First-principles data

## gaseous P(SH)3, name: tris(sulfanyl)phosphine
ωB97M-V//ωB97X-D3(BJ) results
P 3p share of the extra electron's orbital in the fragmented anion: 58 %
S 3p share of the extra electron's orbital in the fragmented anion: 39 %
root-mean-square radius of the extra electron's orbital in the fragmented anion: 2.0 Å